With DFT-PBEsol, we obtain for Pt4In3Ga in I4/mmm a density of states within about 0.2 eV of the Fermi energy of 0.393 states/eV per atom.

With HSE06+D3, we obtain for ordered Ga0.75Al0.25Se0.625S0.375 in P3m1 (+3% equibiaxial strain in (0001), other strain components zero) a mean nearest-neighbor separation of 2.435 Å, a minimum distance from Ga to its nearest neighbors of 2.402 Å and a distance from gallium to the furthest atom in its first coordination sphere of 2.506 Å.

With TASK, we obtain for NaHSe in P2_1/m (+1.5% shear deformation between [001] and [010]) a conduction-band effective mass of 0.73 m₀.

With DFT-HSE06, we obtain for FrCs2Ag3Sb2 in R-3m a computed E_g of 1.86 eV.